* Zr₂TiWSi₄ (Pm): MACE-MPA-0 (machine-learned potential) formation enthalpy -0.6 eV per atom
* Y2O3 (Pbcn): DFT-r2SCAN formation enthalpy -3.9 eV per atom [measured: Y2O3 (C): formation enthalpy = -1905.3 kJ/mol (298 K)]
* Mg7NiO8 (P4/mmm): DFT-HSE06 (remark: doubtful: it includes the strain energy of another functional's geometry) formation enthalpy -2.7 eV per atom
* ordered VSe₀.₂₅Te₁.₇₅ (P3m1): r2SCAN+rVV10 formation enthalpy -0.5 eV per atom
* Li₂SiWO₆ (R3): DFT-HSE06 formation enthalpy -2.3 eV per atom
* ordered Ba₀.₅Ca₀.₅Si₂ (P6/mmm): DFT-HSE06 (remark: doubtful: it includes the strain energy of another functional's geometry) formation enthalpy -0.3 eV per atom
* AgPAsN (C2), C2 order with 36% unlike pairs: rMS-RPBEl (remark: doubtful: it includes the strain energy of another functional's geometry) formation enthalpy 0.2 eV per atom
* InSnBi (I4mm): PBEsol+D3 formation enthalpy 0.0 eV per atom
* Sc₆In₂N (Fm-3m): TM formation enthalpy -0.8 eV per atom
* NbAlN (P4/nmm): DFT-HSE06 formation enthalpy -0.6 eV per atom
* Li2Ta2SeS3 (P3m1): RPA@r2SCAN (remark: doubtful: it includes the strain energy of another functional's geometry) formation enthalpy -1.4 eV per atom
* LaRuZn (P-62m): DFT-r2SCAN formation enthalpy -0.3 eV per atom
* Ta6W5Mo (Immm): MACE-MPA-0 (machine-learned potential) formation enthalpy -0.1 eV per atom
* AgHg2AlS4 (I-42m): DFT-HSE06 formation enthalpy -0.5 eV per atom
* In3Al2P3Sb2 (Imm2): r2SCAN+D3(BJ) (remark: doubtful: it includes the strain energy of another functional's geometry) formation enthalpy -0.3 eV per atom
* Sr₃SiN₃ (R-3): BLYP (remark: doubtful: it includes the strain energy of another functional's geometry) formation enthalpy -0.9 eV per atom
* K2Ge2H4ICl (Pm): DFT-r2SCAN formation enthalpy -0.5 eV per atom
* Fe₃Co₂Pt (P-3m1): MACE-MPA-0 (machine-learned potential) formation enthalpy -0.1 eV per atom
* Ga₂InNAs₂ (P3m1): PET-OMat-S (machine-learned potential) formation enthalpy 0.0 eV per atom
* HgZn₂SeTe₂ (P3m1): PET-OMat-S (machine-learned potential) formation enthalpy -0.4 eV per atom
* CaLaAuZn (F-43m): optB86b-vdW formation enthalpy -0.6 eV per atom
* Sn₆Ge₅Si (P3m1): DFT-PBEsol formation enthalpy 0.1 eV per atom
* Sr₂Hf₂ZrO₈ (C2/m): DFT-PBEsol formation enthalpy -3.5 eV per atom
* ordered PbGe₀.₈Sn₀.₂ (Imm2): DFT-r2SCAN formation enthalpy 0.2 eV per atom